DFT results

Formula & Space group & Case & Functional & Remark & Result & experiment \\
\hline
strontium yttrium telluride SrY2Te4 & No. 166 & - & hybrid DFT (HSE06) & - & theoretical band gap 1.70 eV & - \\
Pb7Ti3O7I12 & No. 147 & - & hybrid DFT (HSE06) & - & theoretical least direct gap 3.15 eV & - \\
cobalt nickel copper carbide Co2Ni2Cu5C & No. 156 & - & DFT (r2SCAN) & - & formation energy 0.07 eV per atom & - \\
Y4MgAs4Te & No. 139 & H_i & DFT (r2SCAN) & - & change of the cell's net moment with one H atom added 0.00 μB & - \\
lanthanum tantalum nitride La3TaN4 & No. 12 & - & DFT (PBEsol) & - & volume 15.2 Å³ per atom & - \\
Ga2Al4O9 & C2/m & - & DD-RSH-CAM with spin-orbit coupling & - & theoretical excess of the least direct gap over the band gap by DD-RSH-CAM 0.12 eV & - \\
CsPd2Rh2O8 & C2/m & (100) surface & DFT (r2SCAN) & - & surface energy 0.82 J/m² & - \\
Mn4Cr6Si2Te15 & No. 157 & - & r2SCAN+rVV10 & - & volume 28.2 Å³ per atom & - \\
hafnium tantalum oxide HfTa9O25 & No. 2 & - & DFT (r2SCAN) & the magnetic order is undecided & largest atomic moment 0.08 μB; magnetisation 0.02 T; size of the spin polarisation at Fermi level 54 %; lead of parallel spins over the best other order 0.0 meV per magnetic atom & - \\
NiCoCrNbO6 & No. 148 & (0001) slab & the study of adsorption in HSE06 (starting from r2SCAN+rVV10's structures) & - & adsorption energy of CO by HSE06 -0.39 eV & - \\
vanadium tungsten oxide V2W2O11 & No. 166 & - & r2SCAN+D4 & - & theoretical least direct gap 1.82 eV & - \\
Ni-Pd compound NiPd2 & No. 20 & - & DFT (r2SCAN) & - & volume 13.8 Å³ per atom & - \\
cerium thorium oxide CeTh3O8 & No. 217 & - & DFT (r2SCAN) & - & volume 14.3 Å³ per atom & - \\
ZnGa6ON6 & P63 & (10-10) surface & DFT (r2SCAN) & - & surface energy 1.63 J/m² & - \\
zirconium tantalum carbide Zr4TaC5 & No. 87 & - & DFT (r2SCAN) & - & bulk modulus 252 GPa & - \\
Mg2CdZn2S5 & Pm & carriers: holes & HSE06 with spin-orbit coupling where it matters, at 300 K & - & density-of-states mass of the holes in HSE06 1.10 mₑ & - \\
VRe2N2 & P63/mmc & - & DFT (r2SCAN) & - & formation energy -0.61 eV per atom & - \\
KNaBiS2 & P-1 & - & r2SCAN+rVV10 & - & volume 29.0 Å³ per atom & - \\
ordered Mg0.5Zn0.5O & No. 33 & H_i & r2SCAN, against HSE06's band edges & - & defect's donor level, below the conduction-band bottom 0.23 eV; defect's acceptor level, above the valence-band top 3.66 eV; defect's deepest level, from the nearer band edge 0.23 eV; formation energy of interstitial H⁺ at the valence-band top, from H2 gas -1.16 eV & - \\
Sc-Rh-Ga compound Sc2RhGa & No. 225 & v_Ga^{0}, Ga-rich growth conditions & DFT (r2SCAN) & - & formation energy 1.36 eV & - \\
ordered PtCd0.5Zn0.5 & No. 123 & (102) slab & RPBE & - & adsorption energy of H by RPBE -0.33 eV; adsorption energy of S by RPBE -0.92 eV; adsorption energy of H less that of S by RPBE 0.58 eV & - \\
niobium oxide Nb4O & No. 139 & - & DFT (r2SCAN) & - & magnetic moment 0.00 μB per atom & - \\
Sr2MoH6 & R-3m & - & hybrid DFT (HSE06) & - & volume 13.2 Å³ per atom & - \\
gamma-Nb5Si3 & - & - & DFT (r2SCAN) & - & formation energy -0.63 eV per atom & Nb5Si3 (I4/mcm): formation enthalpy -108 kcal/mol (298 K) \\
MgPdTeO6 & No. 30 & - & DFT (r2SCAN) & - & shear modulus 100 GPa; Young's modulus 253 GPa & - \\
titanium molybdenum selenide Ti4MoSe4 & No. 87 & - & DFT (r2SCAN) & - & formation energy -1.12 eV per atom & - \\
trippkeite CuAs2O4 & - & - & r2SCAN+U+rVV10 & - & bulk modulus 47 GPa & - \\
BaAl2Te4 & P2/m & (011) surface & r2SCAN+rVV10 & - & surface energy 0.44 J/m² & - \\
europium cobalt phosphide EuCo5P3 & No. 63 & - & DFT (r2SCAN) & - & bulk modulus 175 GPa & - \\
Al2Ge5O13 & P-1 & - & G0W0 with spin-orbit coupling & - & theoretical band gap 5.37 eV & - \\
cesium lead oxide Cs2Pb2O3 & No. 63 & - & hybrid DFT (HSE06) & - & magnetic moment 0.00 μB per atom & - \\
sodium tantalum niobium oxide NaTaNb12O33 & No. 38 & - & DFT (r2SCAN) & - & magnetic moment 0.00 μB per atom & - \\